Within HSE06, Rb4BeAsP in R3m (on the lattice of Cs4BeAsP) is found to have a CBM effective mass of 0.28 m0.
Mg8S5Se2Te in P3m1 was studied in PBEsol, where its CBM effective mass equals 0.23 m0.
monoclinic benzene (C₆H₆) was studied in rVV10, where its CBM effective mass equals 1.41 m0.
Ga₄TeSe₃ in P6₃mc, hexagonal (uniaxially strained by +1.5% along [11̄00], zero transverse strain) was studied in r2SCAN+D4, where its CBM effective mass equals 0.12 m0.